tetragonal Ca2AgIn in P4/mmm by DFT (PBEsol) (remark: doubtful) → average electron speed at the Fermi level 4.826 10⁵ m/s
cubic MgYPdRh in F-43m by DFT-LDA → average electron speed at the Fermi level 4.599 10⁵ m/s
VPt3 in Pm-3m, +2% uniaxial strain along [111] by r2SCAN meta-GGA (remark: doubtful) → average electron speed at the Fermi level 2.927 10⁵ m/s
rhombohedral Hf2CdC in R-3m by DFT (PBEsol) (remark: doubtful) → average electron speed at the Fermi level 4.171 10⁵ m/s
trigonal BaLa in P-3m1, using the BaSr cell parameters by HSE03+SOC (remark: doubtful) → average electron speed at the Fermi level 1.627 10⁵ m/s
tetragonal BaLa2Cd in P4mm by optPBE-vdW (remark: doubtful) → average electron speed at the Fermi level 2.607 10⁵ m/s
hexagonal LaCuTe in P-6m2 by DFT-LDA (remark: doubtful) → average electron speed at the Fermi level 3.442 10⁵ m/s
Lu2PtPd in Fm-3m by HSE06 hybrid DFT (remark: doubtful) → average electron speed at the Fermi level 9.151 10⁵ m/s
rhombohedral lanthanum dibromide (LaBr2) in R3m, (0001)-plane biaxial strain: +2.4% by r2SCAN+D3(BJ) → average electron speed at the Fermi level 0.964 10⁵ m/s, total energy per atom referenced to zero strain 7.231 meV per atom, half-trace of the in-plane stress tensor (compression negative) 1.312 GPa
tetragonal Ta2NbIn in P4/mmm, using the Zr2NbIn cell parameters by OFR2 (remark: doubtful) → average electron speed at the Fermi level 3.342 10⁵ m/s
tetragonal Mn2AlGe in I4mm, uniaxial [110] strain of +2%, laterally clamped by DFT (PBEsol) → average electron speed at the Fermi level 1.952 10⁵ m/s, total energy per atom referenced to zero strain 4.759 meV per atom, uniaxial stress (+ tensile, − compressive) 5.690 GPa
tetragonal AgCu in P4/nmm by r2SCAN meta-GGA (remark: doubtful) → average electron speed at the Fermi level 10.32 10⁵ m/s
PdAu3 in I4/mmm by SCAN (remark: doubtful) → average electron speed at the Fermi level 10.10 10⁵ m/s
trigonal AuSbAs in P3m1 by r2SCAN meta-GGA (remark: doubtful) → average electron speed at the Fermi level 10.21 10⁵ m/s
RhPt2Zn in Cmmm, -4.5% biaxial strain in the (001) plane by DFT-LDA → average electron speed at the Fermi level 4.732 10⁵ m/s, total energy per atom referenced to zero strain 80.90 meV per atom, half-trace of the in-plane stress tensor (compression negative) -19.30 GPa
rock-salt tungsten carbide by r2SCAN-L (remark: doubtful) → average electron speed at the Fermi level 7.091 10⁵ m/s